First-principles data

At the an optimally tuned hybrid (PBE-based, with a spin-orbit correction) level, pyrite-type ZnSe2 (space group Pa-3) shows a computed excess of the least direct gap over the band gap, by the optimally tuned hybrid of 0.34 eV.